Simulation summary

With DFT-PBEsol, we obtain for Pb2CaAsBr2Cl (P4/mmm) (remark: doubtful) a softest optical mode frequency at q = 0 (negative if unstable) of -28.23 cm-1.
Calculations on C4Cr2SiV (P3m1) with MACE-MPA-0 (machine-learned potential) yield a softest optical mode frequency at q = 0 (negative if unstable) of 103.8 cm-1.
With DFT-PBEsol, we obtain for BaNa2P2Sr (P-4m2) a softest optical mode frequency at q = 0 (negative if unstable) of 69.43 cm-1, an orientationally averaged electronic relative permittivity εr,∞ of 6.429 and a directionally averaged long-wavelength refractive index of 2.536.
With rVV10, we obtain for SeV2 (P4/nmm) a softest optical mode frequency at q = 0 (negative if unstable) of 44.16 cm-1.
Calculations on Ba2PCl (R-3m) with DFT-PBEsol yield a softest optical mode frequency at q = 0 (negative if unstable) of 74.94 cm-1, a lattice thermal conductivity (κxx + κyy + κzz)/3 at 300 K of 1.957 W/m·K, a lattice thermal conductivity perpendicular to the c axis at 300 K of 2.438 W/m·K, a lattice contribution to the c-axis thermal conductivity at 300 K of 0.996 W/m·K and an isotopically pure lattice thermal conductivity κ_pure at 300 K, averaged over x, y and z of 1.968 W/m·K.
With PET-OMat-S+D3(BJ) (machine-learned potential), we obtain for SSe5Zr3 (P3m1) a softest optical mode frequency at q = 0 (negative if unstable) of 27.36 cm-1.
Calculations on AuCuRhSc (Pmmm) with DFT-PBEsol yield a softest optical mode frequency at q = 0 (negative if unstable) of 126.7 cm-1, an EPC constant λ of 0.067 and an electron mean free path at 300 K of 48.65 nm.
Calculations on BaF2Sr (R-3m) with DFT-r2SCAN yield a softest optical mode frequency at q = 0 (negative if unstable) of 75.00 cm-1.
With DFT-r2SCAN, we obtain for Br4HfI2Rb2 (C2/m) (uniaxial strain ε = -1.2% along [010]) a softest optical mode frequency at q = 0 (negative if unstable) of 16.21 cm-1, an orientationally averaged electronic relative permittivity εr,∞ of 3.326 and a directionally averaged long-wavelength refractive index of 1.824.
With DFT-HSE06, we obtain for hcp Ti a softest optical mode frequency at q = 0 (negative if unstable) of 59.97 cm-1.
With PBEsol+D3(BJ), we obtain for HI2Rb (I4/mcm) (fixed CsHI2 cell) a softest optical mode frequency at q = 0 (negative if unstable) of 21.72 cm-1.
Calculations on GeN8Si5 (F-43m) (uniaxial strain ε = -0.8% along [111]) with DFT-PBEsol yield a softest optical mode frequency at q = 0 (negative if unstable) of 283.4 cm-1, a lattice thermal conductivity (κxx + κyy + κzz)/3 at 300 K of 84.95 W/m·K, a lattice thermal conductivity perpendicular to the c axis at 300 K of 84.27 W/m·K, a lattice contribution to the c-axis thermal conductivity at 300 K of 86.33 W/m·K and an isotopically pure lattice thermal conductivity κ_pure at 300 K, averaged over x, y and z of 90.83 W/m·K.
With DFT-r2SCAN, we obtain for GeSi3 (I-42d) (uniaxial strain ε = +1.5% along [100]) a softest optical mode frequency at q = 0 (negative if unstable) of 123.7 cm-1.
Calculations on Cl6PoRb2 (Fm-3m) with DFT-PBEsol yield a softest optical mode frequency at q = 0 (negative if unstable) of -27.52 cm-1, an orientationally averaged electronic relative permittivity εr,∞ of 3.306, a directionally averaged long-wavelength refractive index of 1.818 and a double refraction (ne − no) of 0.000.
Calculations on MnNbTe4 (P2/m) with rVV10 yield a softest optical mode frequency at q = 0 (negative if unstable) of 44.74 cm-1.
Calculations on InNbO4 (Cmcm) with r²SCAN+D3(BJ) yield a softest optical mode frequency at q = 0 (negative if unstable) of 112.2 cm-1, an orientationally averaged electronic relative permittivity εr,∞ of 3.653 and a directionally averaged long-wavelength refractive index of 1.911.
Calculations on Au2LaSn2 (I4/mmm) (fixed LaAu2Ge2 cell) with MACE-MPA-0 (machine-learned potential) yield a softest optical mode frequency at q = 0 (negative if unstable) of -58.40 cm-1.
With DFT-PBEsol, we obtain for AlPdRhZn (F-43m) a softest optical mode frequency at q = 0 (negative if unstable) of 166.0 cm-1.
With DFT-PBEsol, we obtain for Al4AsIn2P3Sb2 (C2) a softest optical mode frequency at q = 0 (negative if unstable) of 49.29 cm-1.
With PET-MAD-S 1.6 (machine-learned potential), we obtain for F4FrK3 (Cmmm) a softest optical mode frequency at q = 0 (negative if unstable) of 46.39 cm-1.
With HSEsol, we obtain for Au2GaY2 (Cmmm) a softest optical mode frequency at q = 0 (negative if unstable) of 71.74 cm-1.
Calculations on CoNiW2P4 (P-3m1) with DFT-HSE06 yield a softest optical mode frequency at q = 0 (negative if unstable) of 98.74 cm-1.
Calculations on Al4LaW2 (I4/mmm) with DFT-HSE06 yield a softest optical mode frequency at q = 0 (negative if unstable) of 97.23 cm-1.
With DFT-r2SCAN, we obtain for Ba2O6SnTi (Fm-3m) (1.5 GPa) a softest optical mode frequency at q = 0 (negative if unstable) of 128.4 cm-1, a lattice thermal conductivity (κxx + κyy + κzz)/3 at 300 K of 8.946 W/m·K and an isotopically pure lattice thermal conductivity κ_pure at 300 K, averaged over x, y and z of 9.040 W/m·K.